compound & case & method & remark & stable charge across the gap of amorphous InGaZn4O7 [e] \\
\hline
O vacancy near the amorphous HfO2/amorphous InGaZn4O7 interface & at a depth of 1.0 Å in amorphous HfO2 from interface 1, with 2 Hf and 1 Zn nearest neighbors & HISS & one site in one model; shallow levels aren't counted; the defect moves or rebonds away from this site; a lower structure may be missing & 2 \\
O vacancy near the amorphous Al2O3/amorphous InGaZn4O7 interface & 3.0 Å from interface 2 in a-Al2O3, coordinated by 3 Al & DFT-r2SCAN & one site in one model; shallow levels aren't counted; includes a wider rearrangement of the stack; a lower structure may be missing & 2 \\